Simulation summary

We ran PBE on AuPdZn2 (space group Fm-3m, cubic) and found that its E_f is -0.38 eV per atom.
We ran PBEsol on HfMoCN (space group Pm) (+0.5% biaxial strain in the (001) plane) and found that its cell volume per atom is 11.7 Å^3/atom.
We ran PBEsol on MnFePdNi5 (space group P4/mmm, tetragonal) (+1.6% biaxial (100) strain at constant perpendicular cell length) (remark: doubtful) and found that its total energy per atom referenced to zero strain is 7.839 meV per atom.
When Pd2PtCo3O6 (space group C2/m, monoclinic) (pressure: 5 GPa) is calculated with PW91, the average DOS within approximately ±0.4 eV of the Fermi level is 0.340 states/eV per atom.
When Ba2SrHfTi2O9 (space group Cmmm) is calculated with PBE, the E_f is -3.14 eV per atom.
We ran PBE on InGaBi2 (space group P4/mmm) (+4.5% biaxial strain in the (001) plane, other dimensions held) and found that its average DOS within approximately ±0.2 eV of the Fermi level is 0.598 states/eV per atom, its average electron speed at the Fermi level is 8.410 10⁵ m/s, its total energy per atom referenced to zero strain is 26.02 meV per atom and its mean in-plane stress (negative in compression) is 2.950 GPa.
When Hg4BeSeTe4 (space group R3m) is calculated with revPBE+D3(BJ), the E_f is -0.04 eV per atom.
We ran PBE on MgZnSi2O6 (space group C2/c, monoclinic) and found that its m_e* is 0.47 m₀.